Simulation summary

formula  space group  system  theory  result
KSi2BO6  R3  -  DD-r2SCANH  calculated band gap 9.1 eV
Li2Ga2O(BO3)2  C2  pair: Ga Li  a learned potential  cost of the cheapest exchange of two atoms by a learned potential, in cells that it relaxed and DFT didn't 3.09 eV; height of the lowest other order in the smallest cells, or in any if it lies clearly below the crystal, by a learned potential, in cells that it relaxed and DFT didn't 126 meV per atom
LaAuSi  P63/mmc  -  DFT-r2SCAN  formation energy -0.9 eV per atom
Rb2Pb2S3  I213  -  r2SCAN+rVV10  bulk modulus 12 GPa
SrMnP2  Amm2  transition: Néel  r2SCAN fit to orders  Curie-Weiss temperature by the fit to orders -2527 K; magnon bandwidth by the fit to orders 225 meV; magnon speed by the fit to orders 44.7 km/s
brannerite-type ZnV2O6  C2/m  -  DFT-r2SCAN  formation energy -2.3 eV per atom
Pb2PtO6  Pnnm  -  DFT-r2SCAN  formation energy -0.8 eV per atom
Nb2ZnC  P6_3/mmc  -  DFT-r2SCAN  magnetic moment 0.0 μB per atom